Computed values

In experiments on ZnIn2Se4 (I-4), the smallest direct gap is 1.82 eV (thiogallate, 300 K, optical). According to optB88-vdW, ZnIn2Se4 (I-4) has a calculated direct gap E_g,dir of 0.982 eV. According to DFT-PBEsol, glaserite-type NaK3Se2O8 (P-3m1) (ε_[1-100] = -1.5%, uniaxial) has an electron band mass of 0.55 mₑ. At the DFT-PBE level, ZrTaC2 (Pmm2) (+1% biaxial strain in the (010) plane, other dimensions held) shows a density of states within about 0.2 eV of the Fermi energy of 0.686 states/eV per atom, a ⟨v_F⟩ of 3.095 10⁵ m/s, a strain energy of 4.576 meV atom⁻¹ and an average in-plane stress (tensile positive) of 5.800 GPa. At the DFT-PBEsol level, a nanosheet of Al2SeS shows an ionisation energy of 6.04 eV. According to DFT (LDA), In2SbI (P63mc) (+1% biaxial strain in the (0001) plane) has a calculated band gap E_g of 0.52 eV. At the r2SCAN+D3(BJ) level, TaPtS4 (P2/m) (at 0.5 GPa) shows a density of states within about 0.2 eV of the Fermi energy of 0.532 states/eV per atom. According to DFT-PBE, cubic Co4FeZnS8 (F-43m) has a formation enthalpy of -0.45 eV per atom. At the MACE-MPA-0 (machine-learned potential) level, tetragonal NbScCa2O6 (P4/mmm) shows an average volume per atom of 13.3 Å^3/atom. At the DFT-HSE06 level, ScIn2N3 (Cmc21) (-0.5% uniaxial strain along [001]) shows a calculated direct gap E_g,dir of 2.687 eV. According to DFT (LDA), HoP (Fm-3m) (remark: not the ground state; doubtful: the cells may be in different spin or electronic states, so their differences needn't come from the stated change) has a net magnetic moment μ of 1.99 μB/atom. At the DFT-PBE level, orthorhombic SnCs2Br3I3 (Fmm2) (ε_biax = +2.4% in the (100) plane, all other strains zero) shows a strain energy of 2.315 meV atom⁻¹ and an average in-plane stress (tensile positive) of 0.324 GPa. According to HSE06@PBE, GeSi5 (Imm2) (at 2 GPa) has a calculated direct gap E_g,dir of 1.583 eV. According to DFT-PBE, rhombohedral Bi2TeSe (R-3m) has a density of states within about 0.2 eV of the Fermi energy of 0.523 states/eV per atom. According to DFT-PBEsol, hexagonal Zr3HfN4 (P-6m2) ((0001) plane strained biaxially by -2.25%) has a strain energy of 23.34 meV atom⁻¹ and an average in-plane stress (tensile positive) of -14.09 GPa. At the DFT-PBE level, orthorhombic AlInSb2 (Pmn2_1) ((100) plane strained biaxially by +1.5%) shows an average volume per atom of 34.1 Å^3/atom. According to MACE-MPA-0 (machine-learned potential), orthorhombic Ti3Sr2BaO9 (Cmmm) has a lowest optical phonon frequency at Γ (imaginary shown as negative) of -163.5 cm-1. At the DFT-PBE level, orthorhombic FeMn2Ge (Ama2) shows an average volume per atom of 11.9 Å^3/atom. At the DFT-r2SCAN level, orthorhombic Nb4TaN5 (Amm2) ((001) plane strained biaxially by +1.6%) shows an a of 2.925 Å, a cell parameter along the b axis of 2.998 Å, a c lattice constant of 25.32 Å, a calculated density of 9.310 g/cc, an average nearest-neighbor distance of 2.235 Å and a distance from nitrogen to the closest atom in its first coordination shell of 2.215 Å. According to DFT (LDA), a nanosheet of Ga4N3Cl3 (-1% uniaxial strain along the shortest lattice vector) has an electron band mass of 0.38 mₑ. According to DFT-PBE, monoclinic NiPd3Co2Fe2 (P2/m) ((001) plane strained biaxially by -1.6%) has an average volume per atom of 12.7 Å^3/atom. At the DFT-PBE level, rhombohedral CoFe3 (R-3m) (ε_[11-20] = -0.5%, uniaxial) (remark: doubtful) shows a density of states within about 0.2 eV of the Fermi energy of 1.538 states/eV per atom, a spin polarisation near the Fermi level of 13.94 % and a strain energy of 0.267 meV atom⁻¹. At the DFT-PBE level, Mg2SSe (P4/mmm) (+1.5% uniaxial strain along [110]) shows a lowest optical phonon frequency at Γ (imaginary shown as negative) of 97.29 cm-1. According to DFT-PBE, Fe14CoNi (Cmmm) (-1.5% biaxial strain in the (001) plane) has a density of states within about 0.4 eV of the Fermi energy of 0.868 states/eV per atom, a spin polarisation near the Fermi level of -3.55 %, a largest atomic spin magnetic moment of 2.517 μ_B, a strain energy of 6.134 meV atom⁻¹ and an average in-plane stress (tensile positive) of -5.474 GPa. At the PET-MAD-S 1.6 (machine-learned potential) level, TiTaAl2 (P3m1) shows a lowest optical phonon frequency at Γ (imaginary shown as negative) of 17.51 cm-1.